With r2SCAN ΔSCF on r2SCAN+rVV10 geometries, we obtain for an F atom (in F4Ta; bonded to Ta; one of 3 alike) of reacted TaF5 (split into F4Ta (on Si) and F (on Si)) on bare NiSi(010), in the setting Pnma, whose b is the shortest axis (coverage 0.89 per nm²) (remark: its lab check passed, but had no case like this; the thin slab distorts; the surface is metastable, as it has a lower form; other products may be lower) a F 1s core-level binding energy (CLBE, Fermi-level reference, aligned to one measured peak) of 685.18 eV.
Calculations on an F atom (bonded to Si of the surface; F-surface Si 1.57 Å; one of 2 alike) of reacted ClF3 (split into Cl (on Si), 2 × F (on Si) and Cl2FSi (with Cl2Si from the slab, with no bond to the surface)) on Si(111):Cl with a single Cl on every topmost Si atom (areal coverage of 0.87 per square nanometer) with r2SCAN ΔSCF on r2SCAN+rVV10 geometries (remark: other products may be lower) yield a F 1s binding energy (referenced to the vacuum level of the adsorbate-free surface, calibrated to one measured line) of 692.63 eV.
With PBEsol ΔSCF on r2SCAN+rVV10 geometries, we obtain for a surface F atom (bonded to Hf; 1.8 Å below the adsorbate-free surface's top heavy atom) beside intact adsorbed ZnEt2 on amorphous HfO2 with 6.7 F per nm² (coverage 0.84 per nm²) (remark: its lab check passed, but had no case like this; one small patch, and a learned potential made the glass; the surface is metastable, as it has a lower form; a bond of the surface opens) a F 1s binding energy (referenced to the vacuum level of the adsorbate-free surface, calibrated to one measured line) of 690.21 eV.
Calculations on an added F atom (bonded to 2 Al at 1.83 to 1.98 Å with an angle of 134°; 0.1 Å into the amorphous Al2O3 from the interface) at an O vacancy with added 2 F (charge 0; 0.5 Å into the amorphous Al2O3 from the interface) in a stack of a-Al2O3/a-InGaZnO4 stack with PBEsol ΔSCF on HSE06 geometries (remark: atoms' shifts narrowly missed their lab check; one small model of the interface; includes a wider rearrangement of the stack; atoms move off their sites) yield a core-level F 1s binding energy (on a scale that puts the mean O 1s line of the amorphous Al2O3 at 531 eV, calibrated to one measured line of each element) of 685.73 eV.
With PBEsol ΔSCF on HSE06 geometries, we obtain for an added F atom (bonded to 1 Ga at 1.90 Å and 1 In at 2.24 Å with an angle of 111°; 1.2 Å into the amorphous In3GaZn2O8 from the interface) at an O vacancy with added F (charge +1; 1.2 Å into the amorphous In3GaZn2O8 from the interface) in a stack of a-Al2O3/a-In3GaZn2O8 stack (remark: atoms' shifts narrowly missed their lab check; one small model of the interface) a XPS binding energy of F 1s from the valence-band edge of amorphous In3GaZn2O8, with single-line calibration to experiment of 683.95 eV.